DFT results

r²SCAN run on reduced-density amorphous InGaZnO4 (ρ = 4.75 g cm⁻³), Ga atom (bonded to 4 O; 3.14 Å from the defect) at interstitial H (charge -1; as H on metal; nearest metals In at 1.8 Å, Ga at 2.7 Å, Zn at 2.8 Å, Ga at 3.1 Å and In at 3.3 Å) (remark: such values missed their lab check; a learned potential made the glass; usually not the lowest form at this charge) finished: quadrupole coupling C_Q of ⁷¹Ga = -10.8 MHz, field-gradient asymmetry η = 0.54
LAK on r2SCAN geometries run on Ga2O3 (amorphous), Ga atom (bonded to 5 O at 1.85 to 2.09 Å), sample 4, generated by quenching, no defect introduced (remark: such values missed their lab check; a learned potential made the glass; the sign means little, as η is near 1) finished: quadrupole coupling C_Q of ⁷¹Ga = -9.1 MHz